DFT results

Ag5Cu3 (space group P4/mmm) was studied in PET-OMAD-S (machine-learned potential) (remark: without LO-TO splitting), where its maximum zone-center phonon frequency (no LO-TO splitting) equals 209 1/cm.